Calculated properties

Task: estimate the PBEsol result for the fcc Rh Σ9 (221)[1-10] symmetrical tilt grain boundary containing H (1.15 solute atoms per nm²) (remark: the same calculation in r2SCAN missed its lab check).
Answer: segregation energy from its most stable site in bulk Rh (negative if bound) (most stable site) -0.34 eV